Computed values

Within DFT (r2SCAN), FrKGaAgCl$_{6}$ (F$\bar{4}$3m, cubic) is found to have a formation energy per atom of -1.56 eV atom⁻¹.
Within OFR2, BaPt$_{2}$As (I$\bar{4}$2d, tetragonal) is found to have a formation energy per atom of -0.79 eV atom⁻¹.
Within HSE06+D3(BJ), TaTi3Se6Te2 (P-6m2) (remark: doubtful: it includes the strain energy of another functional's geometry) is found to have a formation energy per atom of -0.94 eV atom⁻¹.
SbB3N4 (Cm) was studied in RPA@r2SCAN, where its formation energy per atom equals -0.46 eV atom⁻¹.
Within DFT-PBEsol, CdAl$_{2}$O$_{4}$ (cadmium aluminate) (P2$_{1}$/m, monoclinic) is found to have a formation energy per atom of -2.52 eV atom⁻¹. When CdAl2O4 (cubic) is measured, the formation enthalpy is -2.8382 eV/atom (298 K).
Within DFT (r2SCAN), NbNi7 (Fm-3m) (remark: doubtful) is found to have a formation energy per atom of -0.05 eV atom⁻¹.
Fe4IrPdGe2 (P-4m2) was studied in DFT (r2SCAN) (remark: doubtful: it includes the strain energy of another functional's geometry), where its formation energy per atom equals -0.08 eV atom⁻¹.
Cs$_{2}$HgPo$_{2}$ (C2/m, monoclinic) was studied in AM05 (remark: doubtful: it includes the strain energy of another functional's geometry), where its formation energy per atom equals -0.71 eV atom⁻¹.
AgFeClBr$_{3}$ (P1, triclinic) was studied in DFT (r2SCAN) (remark: doubtful: it includes the strain energy of another functional's geometry), where its formation energy per atom equals -0.80 eV atom⁻¹.
Within DFT-PBEsol, Sc$_{4}$N (Cmce, orthorhombic) is found to have a formation energy per atom of -0.73 eV atom⁻¹.
Within WC, Cd$_{4}$Te$_{2}$SSe (Cm, monoclinic) (remark: doubtful: it includes the strain energy of another functional's geometry) is found to have a formation energy per atom of -0.46 eV atom⁻¹.
Within PBEsol+D3, InAlPAs (I4$_{1}$md, tetragonal) is found to have a formation energy per atom of -0.16 eV atom⁻¹.
Within hybrid DFT (HSE06), HfVSb (I4/mmm) is found to have a formation energy per atom of -0.50 eV atom⁻¹.
Pd$_{7}$Al (Fm$\bar{3}$m, cubic) was studied in PET-MAD-S 1.6 (machine-learned potential), where its formation energy per atom equals -0.31 eV atom⁻¹.
Within DFT-PBEsol, CrIr (P4/mmm, tetragonal) is found to have a formation energy per atom of -0.18 eV atom⁻¹.
Rh$_{7}$Cd (Fm$\bar{3}$m, cubic) was studied in DFT-PBEsol, where its formation energy per atom equals 0.05 eV atom⁻¹.
Within MS2, Rb$_{2}$CaMgSb$_{2}$ (P$\bar{4}$m2, tetragonal) (remark: doubtful: it includes the strain energy of another functional's geometry) is found to have a formation energy per atom of -0.71 eV atom⁻¹.
HfTa4C4P (I4/mmm) was studied in SCAN+rVV10 (remark: doubtful: it includes the strain energy of another functional's geometry), where its formation energy per atom equals -0.50 eV atom⁻¹.
W2VS4Te2 (P3m1) was studied in r2SCAN+D3(BJ) (remark: doubtful: it includes the strain energy of another functional's geometry), where its formation energy per atom equals -0.71 eV atom⁻¹.
GaAlP$_{2}$ (Cm, monoclinic) was studied in DFT-PBEsol, where its formation energy per atom equals -0.48 eV atom⁻¹.
HfZr2PtSe8 (P2/m) was studied in r2SCAN+D3(BJ), where its formation energy per atom equals -1.25 eV atom⁻¹.
Within DFT-PBEsol, MnNi$_{4}$Au (P$\bar{1}$, triclinic) (remark: not the ground state) is found to have a formation energy per atom of 0.02 eV atom⁻¹.
V$_{4}$CoSe$_{8}$ (C2/m, monoclinic) was studied in PET-OMat-S (machine-learned potential), where its formation energy per atom equals -0.64 eV atom⁻¹.
Nb$_{2}$Rh$_{2}$AlSb (I$\bar{4}$2d, tetragonal) was studied in PET-OMAD-S (machine-learned potential), where its formation energy per atom equals -0.53 eV atom⁻¹.
C7H5N (Pc) was studied in rev-vdW-DF2 (remark: doubtful: it includes the strain energy of another functional's geometry), where its formation energy per atom equals 0.17 eV atom⁻¹.
TaMnP (Pnma, orthorhombic) was studied in DFT-PBE, where its formation energy per atom equals -0.78 eV atom⁻¹.
Within hybrid DFT (HSE06), CaNi$_{2}$As$_{2}$ (P4/nmm, tetragonal) (remark: doubtful: it includes the strain energy of another functional's geometry) is found to have a formation energy per atom of -0.72 eV atom⁻¹.
Within DFT-PBEsol, Pb$_{2}$Cd$_{2}$SnSe$_{5}$ (P$\bar{1}$, triclinic) (P$\bar{1}$-ordered, unlike-pair fraction 60%) is found to have a formation energy per atom of -0.48 eV atom⁻¹.
Within vdW-DF-cx, Hf$_{4}$TiSe$_{8}$Te$_{2}$ (P3m1, trigonal) (remark: doubtful: it includes the strain energy of another functional's geometry) is found to have a formation energy per atom of -1.23 eV atom⁻¹.
Within DFT-PBEsol, Pt3IrGe4 (C2/m) is found to have a formation energy per atom of -0.37 eV atom⁻¹.
Ag2ZnAlTe4 (Aem2) was studied in PET-OMat-S (machine-learned potential), where its formation energy per atom equals -0.28 eV atom⁻¹.
Within DFT-PBEsol, K$_{2}$VBr$_{6}$ (Fm$\bar{3}$m, cubic) (ferromagnetic) is found to have a formation energy per atom of -1.37 eV atom⁻¹.